DFT results

We ran DFT (r2SCAN) on ordered W0.5Mo0.5N [No. 25] (+1.5% uniaxial strain along [100], other dimensions held) and found that its N(E) within ~0.2 eV of E_F is 0.521 states/eV per atom, its ⟨v_F⟩ is 5.465 10⁵ m/s, its strain energy is 4.362 meV per atom and its uniaxial normal stress (compression negative) is 9.305 GPa.
When MgCuO2 [No. 99] is calculated with LAK, the N(E) within ~0.2 eV of E_F is 0.174 states/eV per atom and the ⟨v_F⟩ is 6.517 10⁵ m/s.
We ran DFT (PBEsol) on HfAlC2 [P4/mmm] and found that its N(E) within ~0.2 eV of E_F is 0.591 states/eV per atom and its ⟨v_F⟩ is 4.397 10⁵ m/s.
We ran DFT (PBEsol) on Pt4GeHf [No. 187] and found that its N(E) within ~0.2 eV of E_F is 0.505 states/eV per atom.